Task: estimate the HSE06 result for H_i in cubic Sc2O3 (total magnetization (μB): 0 for q = +1, 1 for q = 0) (remark: one charge is never the lowest (negative U); from an extrapolated curve; such values missed their lab check).
Answer: relaxation energy in charge state 0, from the equilibrium geometry of charge state +1 3.50 eV

Task: estimate the HISS result for v_Zn in ZnTe (total magnetization (μB): 1 for q = -1, 0 for q = -2) (remark: from an extrapolated curve; such values missed their lab check).
Answer: relaxation energy in charge state -1, from the equilibrium geometry of charge state -2 0.18 eV and electron–phonon coupling strength (Huang–Rhys factor) in charge state -1, from the geometry of charge state -2 17

Q: What does DD-r²SCAN give for As on Si's site next to interstitial H in 4H-SiC [P63mc] (on the hexagonal site of Si, net spin 0 μB at charge +2 and 1 μB at charge +1, in a metastable form at charge +1) (remark: one charge is never the lowest (negative U); the pair isn't bound at some charges; such values missed their lab check)?
A: The relaxation energy in charge state +2, from the equilibrium geometry of charge state +1 is 2.69 eV.

Task: estimate the HSE06 result for Ru_Zn in ZnO (spin magnetic moments of 4 and 5 μB in charge states +2 and +1, respectively, metastable in charge state +2) (remark: a lower electronic state was found; such values missed their lab check).
Answer: relaxation energy in charge state +2, from the equilibrium geometry of charge state +1 1.56 eV

Task: estimate the HISS result for v_Al in AlAs (total magnetization (μB): 3 for q = 0, 2 for q = -1) (remark: the spin is unsure; such values missed their lab check).
Answer: relaxation energy in charge state 0, from the equilibrium geometry of charge state -1 0.30 eV, electron–phonon coupling strength (Huang–Rhys factor) in charge state 0, from the geometry of charge state -1 24, effective phonon frequency ħΩ for charge state 0 in the 0/-1 configuration coordinate diagram 11 meV, relaxation energy in charge state -1, from the equilibrium geometry of charge state 0 0.38 eV, electron–phonon coupling strength (Huang–Rhys factor) in charge state -1, from the geometry of charge state 0 24 and effective phonon frequency ħΩ for charge state -1 in the 0/-1 configuration coordinate diagram 15 meV

Task: estimate the HSE06 result for Os_Ti in rutile TiO2 [No. 136] (total magnetization (μB): 0 for q = +4, 1 for q = +3) (remark: an unsure charge correction; depends on the cell's size; such values missed their lab check).
Answer: relaxation energy in charge state +4, from the equilibrium geometry of charge state +3 0.82 eV, electron–phonon coupling strength (Huang–Rhys factor) in charge state +4, from the geometry of charge state +3 23, effective phonon frequency ħΩ for charge state +4 in the +4/+3 configuration coordinate diagram 28 meV, relaxation energy in charge state +3, from the equilibrium geometry of charge state +4 0.83 eV, electron–phonon coupling strength (Huang–Rhys factor) in charge state +3, from the geometry of charge state +4 24 and effective phonon frequency ħΩ for charge state +3 in the +4/+3 configuration coordinate diagram 27 meV

Q: What does HISS give for Al_Hf in ordered Hf0.5Zr0.5O2 [No. 7] (total magnetization (μB): 2 for q = +1, 1 for q = 0) (remark: the same atoms are lower as another defect; such values missed their lab check)?
A: The relaxation energy in charge state +1, from the equilibrium geometry of charge state 0 is 1.35 eV, the electron–phonon coupling strength (Huang–Rhys factor) in charge state +1, from the geometry of charge state 0 is 41, the effective phonon frequency ħΩ for charge state +1 in the +1/0 configuration coordinate diagram is 28 meV, the relaxation energy in charge state 0, from the equilibrium geometry of charge state +1 is 1.38 eV, the electron–phonon coupling strength (Huang–Rhys factor) in charge state 0, from the geometry of charge state +1 is 40 and the effective phonon frequency ħΩ for charge state 0 in the +1/0 configuration coordinate diagram is 30 meV.

Q: What does DD-r²SCAN give for vanadium at the gallium position in GaP (total magnetization (μB): 2 for q = 0, 3 for q = -1) (remark: such values missed their lab check)?
A: The relaxation energy in charge state 0, from the equilibrium geometry of charge state -1 is 0.20 eV, the electron–phonon coupling strength (Huang–Rhys factor) in charge state 0, from the geometry of charge state -1 is 9.7, the effective phonon frequency ħΩ for charge state 0 in the 0/-1 configuration coordinate diagram is 19 meV, the relaxation energy in charge state -1, from the equilibrium geometry of charge state 0 is 0.18 eV, the electron–phonon coupling strength (Huang–Rhys factor) in charge state -1, from the geometry of charge state 0 is 9.2 and the effective phonon frequency ħΩ for charge state -1 in the 0/-1 configuration coordinate diagram is 18 meV.

Q: What does DD-r²SCAN give for Ga on Si's site next to Te on Si's site in diamond cubic Si [Fd-3m] (net spin 0 μB at charge +1 and 1 μB at charge 0) (remark: depends on the cell's size; such values missed their lab check)?
A: The relaxation energy in charge state +1, from the equilibrium geometry of charge state 0 is 0.03 eV, the electron–phonon coupling strength (Huang–Rhys factor) in charge state +1, from the geometry of charge state 0 is 1.5, the effective phonon frequency ħΩ for charge state +1 in the +1/0 configuration coordinate diagram is 20 meV, the relaxation energy in charge state 0, from the equilibrium geometry of charge state +1 is 0.02 eV, the electron–phonon coupling strength (Huang–Rhys factor) in charge state 0, from the geometry of charge state +1 is 1.3 and the effective phonon frequency ħΩ for charge state 0 in the +1/0 configuration coordinate diagram is 18 meV.

Task: estimate the r2SCAN result for Cr_La in A-type La2O3 (total magnetization (μB): 1 for q = +2, 2 for q = +1) (remark: such values missed their lab check).
Answer: relaxation energy in charge state +2, from the equilibrium geometry of charge state +1 1.01 eV, electron–phonon coupling strength (Huang–Rhys factor) in charge state +2, from the geometry of charge state +1 28, effective phonon frequency ħΩ for charge state +2 in the +2/+1 configuration coordinate diagram 31 meV, relaxation energy in charge state +1, from the equilibrium geometry of charge state +2 1.13 eV, electron–phonon coupling strength (Huang–Rhys factor) in charge state +1, from the geometry of charge state +2 31 and effective phonon frequency ħΩ for charge state +1 in the +2/+1 configuration coordinate diagram 32 meV

Q: What does DD-r²SCAN give for C on O's site next to La on Hf's site in monoclinic HfO2 [P21/c] (on the O site with 4 Hf neighbours at a mean 2.20 Å, net spin 1 μB at charge -2 and 0 μB at charge -3, in a metastable form at charge -3) (remark: the pair isn't bound at some charges; such values missed their lab check)?
A: The relaxation energy in charge state -2, from the equilibrium geometry of charge state -3 is 0.99 eV, the electron–phonon coupling strength (Huang–Rhys factor) in charge state -2, from the geometry of charge state -3 is 30, the effective phonon frequency ħΩ for charge state -2 in the -2/-3 configuration coordinate diagram is 27 meV, the relaxation energy in charge state -3, from the equilibrium geometry of charge state -2 is 0.96 eV, the electron–phonon coupling strength (Huang–Rhys factor) in charge state -3, from the geometry of charge state -2 is 28 and the effective phonon frequency ħΩ for charge state -3 in the -2/-3 configuration coordinate diagram is 27 meV.

Task: estimate the HISS result for N_O in cassiterite (SnO2) (total magnetization (μB): 1 for q = 0, 0 for q = -1) (remark: such values missed their lab check).
Answer: relaxation energy in charge state 0, from the equilibrium geometry of charge state -1 1.12 eV, electron–phonon coupling strength (Huang–Rhys factor) in charge state 0, from the geometry of charge state -1 28, effective phonon frequency ħΩ for charge state 0 in the 0/-1 configuration coordinate diagram 34 meV, relaxation energy in charge state -1, from the equilibrium geometry of charge state 0 1.11 eV, electron–phonon coupling strength (Huang–Rhys factor) in charge state -1, from the geometry of charge state 0 27 and effective phonon frequency ħΩ for charge state -1 in the 0/-1 configuration coordinate diagram 36 meV

Task: estimate the r2SCAN result for Mn_B in cubic BAs (total magnetization (μB): 3 for q = +1, 4 for q = 0) (remark: may be a broken-symmetry spin state; such values missed their lab check).
Answer: relaxation energy in charge state +1, from the equilibrium geometry of charge state 0 0.04 eV, electron–phonon coupling strength (Huang–Rhys factor) in charge state +1, from the geometry of charge state 0 3.1, effective phonon frequency ħΩ for charge state +1 in the +1/0 configuration coordinate diagram 13 meV, relaxation energy in charge state 0, from the equilibrium geometry of charge state +1 0.06 eV, electron–phonon coupling strength (Huang–Rhys factor) in charge state 0, from the geometry of charge state +1 3.0 and effective phonon frequency ħΩ for charge state 0 in the +1/0 configuration coordinate diagram 20 meV

Task: estimate the HSE06 result for the F_O-W_In complex in InGaZnO4 [No. 10] (ordered cation arrangement, In site coordinated by 6 O (mean bond 2.19 Å), O site coordinated by 1 Ga + 3 In (mean bond 2.15 Å), magnetization 1 μB in the +3 charge state and 2 μB in the +2 charge state) (remark: the pair isn't bound at some charges; such values missed their lab check).
Answer: relaxation energy in charge state +3, from the equilibrium geometry of charge state +2 1.06 eV, electron–phonon coupling strength (Huang–Rhys factor) in charge state +3, from the geometry of charge state +2 39, effective phonon frequency ħΩ for charge state +3 in the +3/+2 configuration coordinate diagram 22 meV, effective phonon frequency ħΩ for charge state +2 in the +3/+2 configuration coordinate diagram 23 meV and full width at half maximum of the emission band at 0 K for hole capture at charge +2 0.41 eV

Q: What does HISS give for the Ca_Ga-v_Ga complex in beta-Ga2O3 (first Ga site 4-coordinate by O, mean 1.84 Å, second Ga site 6-coordinate by O, mean 2.00 Å, spin-only moments 1 μB (charge -1) and 0 μB (charge -2)) (remark: one charge is never the lowest (negative U); such values missed their lab check)?
A: The relaxation energy in charge state -1, from the equilibrium geometry of charge state -2 is 1.88 eV, the electron–phonon coupling strength (Huang–Rhys factor) in charge state -1, from the geometry of charge state -2 is 52, the effective phonon frequency ħΩ for charge state -1 in the -1/-2 configuration coordinate diagram is 33 meV, the relaxation energy in charge state -2, from the equilibrium geometry of charge state -1 is 1.80 eV, the electron–phonon coupling strength (Huang–Rhys factor) in charge state -2, from the geometry of charge state -1 is 52 and the effective phonon frequency ħΩ for charge state -2 in the -1/-2 configuration coordinate diagram is 31 meV.

Task: estimate the HSE06 result for the Mg_Si-Li_i complex in α-quartz SiO2 [No. 154] (total magnetization (μB): 1 for q = 0, 0 for q = -1) (remark: such values missed their lab check).
Answer: relaxation energy in charge state 0, from the equilibrium geometry of charge state -1 0.98 eV, electron–phonon coupling strength (Huang–Rhys factor) in charge state 0, from the geometry of charge state -1 19, effective phonon frequency ħΩ for charge state 0 in the 0/-1 configuration coordinate diagram 41 meV, relaxation energy in charge state -1, from the equilibrium geometry of charge state 0 1.48 eV, electron–phonon coupling strength (Huang–Rhys factor) in charge state -1, from the geometry of charge state 0 26 and effective phonon frequency ħΩ for charge state -1 in the 0/-1 configuration coordinate diagram 49 meV

Task: estimate the HSE06 result for B on Ge's site next to N on Ge's site in diamond-cubic Ge [Fd-3m] (net spin 0 μB at charge 0 and 1 μB at charge -1) (remark: the pair isn't bound at some charges; such values missed their lab check).
Answer: relaxation energy in charge state 0, from the equilibrium geometry of charge state -1 0.08 eV, electron–phonon coupling strength (Huang–Rhys factor) in charge state 0, from the geometry of charge state -1 3.8, effective phonon frequency ħΩ for charge state 0 in the 0/-1 configuration coordinate diagram 21 meV, relaxation energy in charge state -1, from the equilibrium geometry of charge state 0 0.06 eV, electron–phonon coupling strength (Huang–Rhys factor) in charge state -1, from the geometry of charge state 0 3.4 and effective phonon frequency ħΩ for charge state -1 in the 0/-1 configuration coordinate diagram 19 meV

Q: What does HSE06 give for Cr_Cd in CdTe (total magnetization (μB): 3 for q = +1, 4 for q = 0) (remark: from an extrapolated curve; such values missed their lab check)?
A: The relaxation energy in charge state +1, from the equilibrium geometry of charge state 0 is 0.19 eV and the electron–phonon coupling strength (Huang–Rhys factor) in charge state +1, from the geometry of charge state 0 is 21.

Q: What does r2SCAN give for the F_N-Ge_Ga complex in GaN (total magnetization (μB): 1 for q = +2, 0 for q = +1) (remark: one charge is never the lowest (negative U); the pair isn't bound at some charges; such values missed their lab check)?
A: The relaxation energy in charge state +2, from the equilibrium geometry of charge state +1 is 0.91 eV, the electron–phonon coupling strength (Huang–Rhys factor) in charge state +2, from the geometry of charge state +1 is 27, the effective phonon frequency ħΩ for charge state +2 in the +2/+1 configuration coordinate diagram is 30 meV, the relaxation energy in charge state +1, from the equilibrium geometry of charge state +2 is 0.93 eV, the electron–phonon coupling strength (Huang–Rhys factor) in charge state +1, from the geometry of charge state +2 is 27 and the effective phonon frequency ħΩ for charge state +1 in the +2/+1 configuration coordinate diagram is 31 meV.

Task: estimate the HSE06 result for N_O in m-ZrO2 (O site with 3 Zr ligands, mean bond length 2.09 Å, net spin moment 0 μB when the charge is +3 and 1 μB when it is +2, metastable geometry at charge +2) (remark: one charge is never the lowest (negative U); the spin is unsure; a lower electronic state was found; such values missed their lab check).
Answer: relaxation energy in charge state +3, from the equilibrium geometry of charge state +2 1.92 eV

Task: estimate the r2SCAN result for Au on Si's site in zinc-blende SiGe [F-43m] (an ordered alloy, net spin 1 μB at charge 0 and 0 μB at charge -1) (remark: the spin is unsure; such values missed their lab check).
Answer: relaxation energy in charge state 0, from the equilibrium geometry of charge state -1 0.05 eV, electron–phonon coupling strength (Huang–Rhys factor) in charge state 0, from the geometry of charge state -1 4.4, effective phonon frequency ħΩ for charge state 0 in the 0/-1 configuration coordinate diagram 11 meV, relaxation energy in charge state -1, from the equilibrium geometry of charge state 0 0.07 eV, electron–phonon coupling strength (Huang–Rhys factor) in charge state -1, from the geometry of charge state 0 4.9 and effective phonon frequency ħΩ for charge state -1 in the 0/-1 configuration coordinate diagram 14 meV

Q: What does HSE06 give for the B_Si-v_N complex in beta-Si3N4 (N site with Si coordination number 3 and average bond distance 1.73 Å, supercell moment 1 μB for charge +1, 0 μB for charge 0) (remark: one charge is never the lowest (negative U); from an extrapolated curve; such values missed their lab check)?
A: The relaxation energy in charge state +1, from the equilibrium geometry of charge state 0 is 1.35 eV and the electron–phonon coupling strength (Huang–Rhys factor) in charge state +1, from the geometry of charge state 0 is 35.

Q: What does HISS give for the Mg_C-v_C complex in C [No. 227] (total magnetization (μB): 2 for q = -2, 1 for q = -3) (remark: an unsure charge correction; such values missed their lab check)?
A: The relaxation energy in charge state -2, from the equilibrium geometry of charge state -3 is 0.10 eV, the electron–phonon coupling strength (Huang–Rhys factor) in charge state -2, from the geometry of charge state -3 is 1.5, the effective phonon frequency ħΩ for charge state -2 in the -2/-3 configuration coordinate diagram is 69 meV, the relaxation energy in charge state -3, from the equilibrium geometry of charge state -2 is 0.15 eV, the electron–phonon coupling strength (Huang–Rhys factor) in charge state -3, from the geometry of charge state -2 is 1.9 and the effective phonon frequency ħΩ for charge state -3 in the -2/-3 configuration coordinate diagram is 78 meV.

Q: What does HSE06 give for v_O in θ-Al2O3 (O site with Al coordination number 3 and average bond distance 1.83 Å, supercell moment 0 μB for charge +2, 1 μB for charge +1) (remark: one charge is never the lowest (negative U); such values missed their lab check)?
A: The relaxation energy in charge state +2, from the equilibrium geometry of charge state +1 is 2.52 eV and the relaxation energy in charge state +1, from the equilibrium geometry of charge state +2 is 2.20 eV.

Q: What does HSE06 give for the Mo_In-v_In complex in c-In2O3 (first In site 6-coordinate by O, mean 2.18 Å, second In site 6-coordinate by O, mean 2.19 Å, spin-only moments 1 μB (charge +1) and 0 μB (charge 0)) (remark: one charge is never the lowest (negative U); such values missed their lab check)?
A: The relaxation energy in charge state +1, from the equilibrium geometry of charge state 0 is 0.94 eV, the electron–phonon coupling strength (Huang–Rhys factor) in charge state +1, from the geometry of charge state 0 is 29, the effective phonon frequency ħΩ for charge state +1 in the +1/0 configuration coordinate diagram is 27 meV, the relaxation energy in charge state 0, from the equilibrium geometry of charge state +1 is 1.15 eV, the electron–phonon coupling strength (Huang–Rhys factor) in charge state 0, from the geometry of charge state +1 is 32 and the effective phonon frequency ħΩ for charge state 0 in the +1/0 configuration coordinate diagram is 32 meV.

Q: What does HSE06 give for Al_Y in bixbyite Y2O3 (Y site with O coordination number 6 and average bond distance 2.28 Å, supercell moment 2 μB for charge +2, 1 μB for charge +1) (remark: from an extrapolated curve; such values missed their lab check)?
A: The relaxation energy in charge state +2, from the equilibrium geometry of charge state +1 is 1.08 eV and the electron–phonon coupling strength (Huang–Rhys factor) in charge state +2, from the geometry of charge state +1 is 28.

Q: What does HSE06 give for Sc on Al's site next to a vacancy of Al in wurtzite AlN [P63mc] (net spin 3 μB at charge 0 and 2 μB at charge -1) (remark: the spin is unsure; such values missed their lab check)?
A: The relaxation energy in charge state 0, from the equilibrium geometry of charge state -1 is 0.61 eV, the electron–phonon coupling strength (Huang–Rhys factor) in charge state 0, from the geometry of charge state -1 is 13, the effective phonon frequency ħΩ for charge state 0 in the 0/-1 configuration coordinate diagram is 38 meV, the relaxation energy in charge state -1, from the equilibrium geometry of charge state 0 is 0.72 eV, the electron–phonon coupling strength (Huang–Rhys factor) in charge state -1, from the geometry of charge state 0 is 14 and the effective phonon frequency ħΩ for charge state -1 in the 0/-1 configuration coordinate diagram is 41 meV.

Q: What does r²SCAN with HSE06 band edges give for Sn_P in zinc-blende BP (remark: unreliable, as a larger cell changes the relaxation energy greatly; this method missed its lab check on levels)?
A: The reorganization energy for electron capture by the q = 0 defect is 0.14 eV.

Q: What does HSE06 give for Mg_Ge in hexagonal GeO2 (spin magnetic moments of 0 and 1 μB in charge states 0 and -1, respectively, metastable in charge state -1) (remark: it has rearranged away from the named sites; from an extrapolated curve; such values missed their lab check)?
A: The relaxation energy in charge state -1, from the equilibrium geometry of charge state 0 is 1.99 eV.